Compound & Functional & Result \\
\hline
Re(0001) on N-ended TaN(10−12) (tungsten carbide structure) & r2SCAN+rVV10 & work of interfacial separation per unit area 3.12 J/m2; interfacial work of adhesion (bounded above by 2γ of the metal) 3.12 J/m2; wetting angle 91 degrees; equilibrium interfacial distance d$_0$ 1.47 Å \\
Fm$\bar{3}$m AcH$_2$(110)/Fd$\bar{3}$m LuIr$_2$(110) interface & r2SCAN+rVV10 & interface separation energy 2.99 J/m2; closest atomic contact across the interface 1.64 Å; ΔΦ (AcH$_2$ relative to LuIr$_2$) -2.91 eV \\